Calculated properties

When V₃RuCo₂Si₃ (space group Imm2) (-1.2% biaxial strain in the (001) plane) is calculated with CHGNet 0.3.0 (machine-learned potential), the volume is 14.6 Å³/atom.